Simulation summary

According to DD-RSH-CAM, β-MgSO₄ has a calculated excess of the least direct gap over the band gap by DD-RSH-CAM of 0.06 eV.

At the DD-RSH-CAM with spin-orbit coupling level, MgZn₃O₄ in Cm shows a calculated excess of the least direct gap over the band gap by DD-RSH-CAM of 0.00 eV.

At the DD-RSH-CAM with spin-orbit coupling level, AcZrO₂N in Pc shows a calculated excess of the least direct gap over the band gap by DD-RSH-CAM of 0.03 eV.

At the DD-RSH-CAM with spin-orbit coupling level, YSbO₃ in P2₁/c shows a calculated excess of the least direct gap over the band gap by DD-RSH-CAM of 0.07 eV.

At the DD-RSH-CAM with spin-orbit coupling level, NaAlTe2 in I4/mcm shows a calculated excess of the least direct gap over the band gap by DD-RSH-CAM of 0.10 eV.

According to DD-RSH-CAM, TiNF in Pmmn has a calculated excess of the least direct gap over the band gap by DD-RSH-CAM of 0.00 eV.

According to DD-RSH-CAM with spin-orbit coupling, Y₆O₆(CN₂)₂Te in P3̄m1 has a calculated excess of the least direct gap over the band gap by DD-RSH-CAM of 0.00 eV.

According to DD-RSH-CAM with spin-orbit coupling, Bi₄MgO₉ in P2/c has a calculated excess of the least direct gap over the band gap by DD-RSH-CAM of 0.17 eV.

According to DD-RSH-CAM with spin-orbit coupling, CaIn₂O₄ in Fd3̄m has a calculated excess of the least direct gap over the band gap by DD-RSH-CAM of 0.00 eV.

At the DD-RSH-CAM with spin-orbit coupling level, YIn₃Se₆ in R3 shows a calculated excess of the least direct gap over the band gap by DD-RSH-CAM of 0.10 eV.

At the DD-RSH-CAM with spin-orbit coupling level, Hf₃CO₄ in Pnma shows a calculated excess of the least direct gap over the band gap by DD-RSH-CAM of 0.00 eV.

According to DD-RSH-CAM with spin-orbit coupling, BaWS4 in I41/acd has a calculated excess of the least direct gap over the band gap by DD-RSH-CAM of 0.01 eV.

At the DD-RSH-CAM with spin-orbit coupling level, PbAl₂O₄ in Cmcm shows a calculated excess of the least direct gap over the band gap by DD-RSH-CAM of 0.00 eV.

At the DD-RSH-CAM with spin-orbit coupling level, Ag₃SbSe₂S₂ in C2 shows a calculated excess of the least direct gap over the band gap by DD-RSH-CAM of 0.00 eV.

According to DD-RSH-CAM, 3C-SiC has a calculated excess of the least direct gap over the band gap by DD-RSH-CAM of 3.50 eV.

According to DD-RSH-CAM with spin-orbit coupling, MgCd₃S₄ in P4̄3m has a calculated excess of the least direct gap over the band gap by DD-RSH-CAM of 0.00 eV.